Calculated properties

## cobalt selenide CoSe, ultrathin sheet, two layers, turned 180°, Se over Co
optB86b-vdW results
electron work function: 4.56 eV

## Ge₂SeTe, ultrathin sheet, two layers, turned 180°, Se over a deeper Ge
HSEsol results
remark: doubtful: the run may have ended in a false, metastable or unconverged electronic or spin state
electron work function: 3.28 eV

## nickel telluride NiTe, ultrathin sheet
r²SCAN+D3(BJ) results
remark: doubtful
electron work function: 4.74 eV

## tantalum selenide TaSe₂, ultrathin sheet
r²SCAN+rVV10 results
electron work function: 4.76 eV

## NbSeTe, ultrathin sheet, two layers, parallel, Se over Nb
r²SCAN+D3(BJ) results
remark: doubtful
electron work function: 5.18 eV

## Ni2AsSe2, sheet, two layers, parallel, Se over As
vdW-DF results
electron work function: 5.31 eV

## Mn₂SSe₂, ultrathin sheet
r²SCAN+rVV10+SOC results
remark: doubtful
electron work function: 5.66 eV

## HfBiTe, sheet, two layers, parallel, Te over Hf
r²SCAN+D3(BJ) results
remark: doubtful
electron work function: 4.67 eV